Crystal & Symmetry & Method & Remark & Energy of mixing from CaPt3Al2 and CaAu3Al2 in the P6/mmm structure [meV/atom] \\
\hline
Ca2PtAu5Al4 & Cmmm & PET-OMAD-S (machine-learned potential) & doubtful: the cell and its end members may not have kept one structure & 7.118 \\